First-principles data

At the transition-state theory on rev-vdW-DF2//r²SCAN+rVV10 level, the reaction O-H* + Ta(NMe2)5 → O-Ta(NMe2)4* + HNMe2 (first ligand exchange) on Ge(100)-(2×1):OH,H with one OH and one H per dimer and the OH groups aligned along one side of the row (1.28 nm² slab cell) (remark: r2SCAN+rVV10 missed its lab check on barriers) shows a log10(k/s⁻¹) from the adsorbed state at 100 °C of 12.0, a log10(k/s⁻¹) from the adsorbed state at 200 °C of 12.0, a log10(k/s⁻¹) from the adsorbed state at 300 °C of 12.1 and a log10(k/s⁻¹) from the adsorbed state at 400 °C of 12.1.